DFT results

Compound, Space group, System, Theory, Remark, Result
"SiH2Cl2(ads) → SiH2Cl(ads) + Cl(ads) on Mo3Si(110) (Si termination, Si precoverage 8.9 nm⁻²)", -, slab cell with a surface area of 1.35 nm², RPBE//rev-vdW-DF2, "the reactant is unbound in this method, so this means little", reaction barrier measured from the adsorbed reactant 0.74 eV
monoclinic HfO2, P21/c, "Sr on Hf's site next to a vacancy of O, charge +1, spin 1/2, on the O site with 3 Hf at a mean 2.08 Å, about C1 symmetry, nucleus: Hf with 7 O at 2.05 to 2.19 Å, 2.06 Å from the atom with the most spin", r²SCAN on HSE06 geometries, this charge is never the stable one; the isotropic part lacks core polarization, ¹⁷⁷Hf isotropic hyperfine parameter a_iso -24.6 MHz; ¹⁷⁷Hf dipolar HFC A_dip (A∥ = A_iso + 2A_dip) 0.58 MHz